gaseous Ir(acac)(CO), name: (acetylacetonato)(carbonyl)iridium by ωB97M-V without VV10//ωB97X-D3(BJ) -> dipole moment 4.43 D
an adlayer of atomic H on Si-terminated tetragonal WSi2(112), 1.24 nm² cell by optB88-vdW//rev-vdW-DF2 (remark: not checked against measurements; the surface itself rearranges; may be far too high, as forms that rebuild the surface were set aside) -> mean formation energy per adsorbate (23.3 per nm², against H2(g)) -0.05 eV